compound	symmetry	case	experiment	method	remark	result
MgTl₂SiTe₂Se₂	C2	-	-	PET-OMat-S (machine-learned potential)	-	average volume per atom 31.2 Å³/atom
CdSe	P4₂/mnm	-	CdSe (P63mc): refractive index 2.45	r2SCAN	-	energy at which optical absorption first reaches 10 per micrometre 2.818 eV; refractive index at a wavelength of 193 nm 2.166; extinction coefficient k at 193 nm 1.581
HfAuIn	F-43m	Ag substituting for Au, 1 in 16	-	HSE06	doubtful: it includes the strain energy of another functional's geometry	energy of substitution 1.51 eV
Y₂IrNiAl	Imm2	-	-	r2SCAN	-	calculated E_g 0.00 eV
MoSi2-type Ti₂Pd	I4/mmm	silicon-for-titanium substitution, substituted fraction x = 1/18	-	r2SCAN	-	energy of substitution -0.43 eV
Fe5Co3B4	Cm	Ni substituting for Fe (site 4 of 5), 1 in 15	-	HSE06	doubtful: it includes the strain energy of another functional's geometry	energy of substitution -0.32 eV
Ti4CoSn	P4/mcc	In substituting for Sn, 1 in 4	-	r²SCAN+SOC	-	DOS near E_F (about ±0.4 eV) 1.221 states/eV per atom
LaIr₃Ni₂	P6/mmm	palladium-for-nickel substitution, substituted fraction x = 1/12	-	PBEsol	-	DOS near E_F (about ±0.4 eV) 0.920 states/eV per atom